Computed values

At the LAK on r2SCAN geometries level, a Ga atom (neighbours O at 1.83, 1.88 and 1.90 Å; H at 1.84 Å; nearest metal Ga at 2.75 Å; 1.64 Å from the defect) at an O vacancy holding one H (charge 0; as H on metal; the missing O was bonded to 3 Ga; nearest metals Ga at 1.6 Å, Ga at 1.9 Å, Ga at 2.1 Å, Ga at 3.6 Å and Ga at 3.6 Å) in Ga-Zn-O in the amorphous phase (Ga:Zn at. ratio 2:1) (remark: not checked against measurements; a learned potential made the glass; the isotropic part lacks core polarization; this form is never the stable one in HSE06) shows an A_iso(⁶⁹Ga) of 967 MHz, a ⁶⁹Ga hyperfine tensor principal component with the smallest absolute value of 923 MHz, a ⁶⁹Ga hyperfine principal value (intermediate in magnitude) of 929 MHz and a ⁶⁹Ga hyperfine coupling Azz (largest-magnitude principal value) of 1050 MHz.
At the r2SCAN+rVV10 level, a single Ru adatom on Mo(110) with Si in a quarter of its top layer (remark: this method missed its lab check on metal adatoms; the added element's arrangement is assumed) shows an adatom adsorption energy E_ads (gas-phase atom as zero, negative if bound) of -5.910 eV.
According to rev-vdW-DF2, the decomposition of surface-bound CF2C(O)O to surface-bound CFC(O)O and fluorine adatom on Rh(211) (remark: this method missed its lab check) has an energy barrier for the surface reaction from the adsorbed initial state of 0.71 eV.
At the r2SCAN level, an In atom (bonded to 4 O; 3.08 Å from the defect) at an O vacancy holding one H (charge -1; as H on metal; the missing O was bonded to 3 In and 1 Ga; nearest metals In at 2.1 Å, Ga at 2.2 Å, In at 2.5 Å, In at 2.7 Å and In at 3.7 Å) in amorphous In-Ga oxide (In:Ga = 3:1) (remark: not checked against measurements; a learned potential made the glass; it may ionize in a larger cell; metals trap two of the electrons, and in HSE06 such forms are almost never as stable as charge +1; without the cell's charged background, about 0.2 eV higher per unit of positive charge; with the core hole its sign may differ) shows an In 1s XPS binding energy shift (initial-state approximation) referenced to the mean of all In sites in the defect-free film of 0.41 eV and an In 1s BE shift (initial state only, same atom, defective minus pristine) of -0.01 eV.
At the LDA + Kubo-Greenwood on PBEsol geometries level, randomly placed Pt atoms on Al sites in Pt2Al3 in P-3m1 (6.0 per 100 lattice sites, or 10% of the Al sites, atoms at rest, averaged over directions) (remark: not checked against measurements; spin-orbit coupling, which is left out, would probably raise it) shows an electrical resistivity in the T → 0 limit of 65.6 μΩ cm and a residual electrical resistivity normalized by defect concentration of 11 μΩ cm per % of sites.
According to r2SCAN+rVV10, the reaction Ti(NMe2)4 → C8H23N4Ti* + H* (by C-H scission; Ti(NMe2)4 = tetrakis(dimethylamido)titanium) at a full inhibitor layer of (dimethylamino)trimethylsilane (bound by SiMe3(NMe2) → SiC5H14N* + ½ H2; 1.9 per nm²) on bare ruthenium(0001) (1.57 nm² of surface per supercell) (remark: not checked against measurements; the inhibitors move aside, over an unknown barrier) has a transition-state level, with the zero of energy at the separated reactants of 0.56 eV, an energy barrier with respect to the adsorbed state of 1.25 eV, an inhibitor-induced shift in transition-state energy (inhibited minus uninhibited surface, each at its best site) of 3.91 eV and a reaction energy with the products still adsorbed, referenced to the separated reactants of -0.03 eV.
According to LDA, wurtzite Al0.75Sc0.25N with C on 4.17% of the anion sites and O on 4.17% of the anion sites (stress-free, one quasi-random Al36Sc12C2N44O2 cell, single domain) (remark: not checked against measurements) has a piezoelectric modulus e33 of 2.82 C/m2, a piezoelectric modulus e31 of -0.89 C/m2, a piezoelectric modulus e15 of -0.28 C/m2 and a clamped-film piezoelectric coefficient e31,f of -2.62 C/m2.
At the r2SCAN+rVV10 level, the reaction Si-O + H2 → Si-H + H-O of one molecule with one Si-O bond in HfSiO4 (amorphous) (scission of a representative 1.61 Å bond, with 4 O around the attacked silicon and 2 Si subtending 136° at the leaving oxygen) (remark: a learned potential made the glass; the highest of 2 saddles; the attacked bond doesn't fully break; a higher saddle may lie on the way) shows a zero-point energy correction to the transition-state energy relative to the free gas and the empty glass of 0.12 eV.